Computed values

amorphous In-Ga-Zn oxide (In:Ga:Zn = 4:1:1), Ga atom (neighbours O at 1.80, 1.83, 1.84 and 1.96 Å; nearest metal In at 3.06 Å; 2.61 Å from the defect) at an O vacancy (charge +2; the missing O was bonded to 2 In and 1 Ga; nearest metals In at 2.5 Å, Ga at 2.6 Å, In at 2.6 Å, In at 3.2 Å and In at 3.5 Å) / HSE06 on r2SCAN geometries (remark: such values missed their lab check; a learned potential made the glass) / C_Q(⁷¹Ga) 25.1 MHz / asymmetry η$_{Q}$ of the quadrupole coupling tensor 0.55
clean Ge(001)-(2×1) apart from the reaction site, reaction I* + H* → HI(g) (recombinative desorption) at neighbouring atoms of two dimers in one row (Ge-I and Ge-H), 2.56 nm² supercell / rev-vdW-DF2//r2SCAN+rVV10 (remark: not checked against measurements) / E$_{rxn}$ to fully separated products 1.76 eV
Ag in place of one Ni atom 1.7 Å below the ferromagnetic Ni(100) surface / BEEF-vdW on rescaled rev-vdW-DF2 geometries (remark: the same calculation in rev-vdW-DF2 missed its lab check on pure metals) / Ag-on-Ni substitutional formation energy E$_{form}$ with chemical potentials from the elemental solids (Ni ferromagnetic) 1.27 eV / energy of segregation from the corresponding site 5.2 Å deep to this site (negative if favorable) 0.10 eV
cubic iridium in Fm$\bar{3}$m, C$_\text{i}$–v$_\text{Ir}$ / RPBE + defect scattering theory / residual resistivity increase per at.% of defects, dilute limit 5.38 μΩ cm per at.%
Ta$_{2}$O$_{5}$ (amorphous), reaction Ta-O + H2S → Ta-SH + H-O of one molecule with one Ta-O bond, mean of representative bonds, n = 2 / rev-vdW-DF2 on r2SCAN+rVV10 geometries (remark: barely checked against measurements; a learned potential made the glass; probably about 0.2 eV too low, to judge by coupled cluster on molecules; the search is unsure in glasses with a metal; many such bonds gave no path; the molecule may have easier ways to react; at some sites the attacked bond doesn't fully break) / TS energy (relative to the isolated molecule and bare glass) 2.41 eV
zircon-type hafnium silicate, P$_\text{O}$ / r2SCAN with HSE06 band edges (remark: this method missed its lab check) / maximum stable charge state, q$_{max}$ 7 e
Sc,Mo-codoped polar orthorhombic ZrO$_{2}$ (Pca2₁) with 6.25% Sc and 3.12% Mo on the cation sites, all stresses relaxed to zero, one SQS model Zr$_{29}$Sc$_{2}$MoO$_{64}$, homogeneous (not domain-wall) switching with polar and spacer layers swapped / r2SCAN+rVV10 (remark: not checked against measurements) / E$_{reversed}$ − E$_{initial}$ (dopants fixed in place) 1.9 meV per formula unit / half of the polarisation reversal 2P_s along the c-axis 53.0 μC/cm²
vacancy-compensated Mg-doped Pca2₁ Hf$_{0.5}$Zr$_{0.5}$O$_{2}$, Mg on 6.25% of cation sites and vacancies on 3.12% of O sites, coherent with the (001) plane of the polar phase at -2% biaxial strain, in its own most stable orientation, one SQS supercell (Hf$_{15}$Zr$_{15}$Mg$_{2}$O$_{62}$) / r2SCAN+rVV10 / effective coordination number of magnesium 5.1 / mean interatomic distance from Mg to its bonded neighbors 2.069 Å / effective coordination number of hafnium 6.6 / mean interatomic distance from Hf to its bonded neighbors 2.119 Å / effective coordination number of zirconium 6.6 / mean interatomic distance from Zr to its bonded neighbors 2.137 Å
amorphous In-Ga-Zn oxide (In:Ga:Zn = 3:1:1), In atom (bonded to 5 O; 3.04 Å from the defect) at interstitial H (charge +1; as a hydroxyl; nearest metals In at 2.6 Å, Ga at 2.7 Å, In at 2.7 Å, In at 2.8 Å and In at 2.8 Å) / LAK on r2SCAN geometries (remark: such values missed their lab check, which had only other elements; a learned potential made the glass) / ¹¹⁵In nuclear quadrupole coupling constant (C_Q) 167 MHz
hydroxylated (001) face of monoclinic-phase HfO$_{2}$ bearing 7.6 bridging OH groups per square nanometer, C atom (bonded to 2 O and C) of intact adsorbed acetic acid, θ = 0.95 nm⁻² / HSE06 ΔSCF on r2SCAN+rVV10 geometries (remark: not checked against measurements; at best metastable, as a reacted form is lower; less sure, as electrons probably drifted into a level that the hole pulls down) / ΔE$_{B}$(C 1s) relative to C coordinated by 2 O and one C in AcOH gas -0.52 eV
substitutional Rh at the W site 5.1 Å below the Si-terminated (112) surface of tetragonal WSi$_{2}$ / RPBE on rescaled rev-vdW-DF2 geometries (remark: the same calculation in rev-vdW-DF2 missed its lab check on pure metals) / E$_{f}$(Rh_W) with respect to solid Rh and W 0.04 eV
amorphous InGaZnO4 with 6.9 OH per nm², C atom (in C8H19N2Ta; bonded to 2 H, N and C; one of 2 alike) of the adsorbed product of the step O-H* + O-Ta(NtBu)(NEt2)2* → (O)2Ta(NtBu)(NEt2)* + HNEt2 (earlier: Ta(NtBu)(NEt2)3 binds at O-H and loses NEt2 as HNEt2), coverage 0.86 per nm² / HSE06 ΔSCF on r2SCAN+rVV10 geometries (remark: its lab check passed, but had no case like this; one small patch, and a learned potential made the glass; the surface is metastable, as it has a lower form; the product may have lower forms) / binding energy E$_{b}$ of the carbon 1s level with respect to the vacuum level of the surface without adsorbates (calibrated to one measured line) 289.90 eV